First-principles data

crystal & symmetry & method & result \\
\hline
L21 Rh$_{2}$MnSn & - & vdW-DF3-opt2 & spin moment at the Rh site 0.00 Bohr magnetons; spin moment at the Mn site 3.68 Bohr magnetons \\
Rh2FeSn & I4/mmm & revPBE+D3 & spin moment at the Rh site 0.39 Bohr magnetons; spin moment at the Fe site 3.12 Bohr magnetons \\
pyrite-type RhSe$_{2}$ & - & optB86b-vdW & spin moment at the Rh site 0.00 Bohr magnetons \\
B2 HfRh & - & DFT-LDA & spin moment at the Rh site 0.00 Bohr magnetons \\
full-Heusler Rh$_{2}$MnGe & - & revPBE & spin moment at the Rh site 0.00 Bohr magnetons; spin moment at the Mn site 3.63 Bohr magnetons \\
B2 YRh & - & HSE06 hybrid DFT & spin moment at the Rh site 0.00 Bohr magnetons \\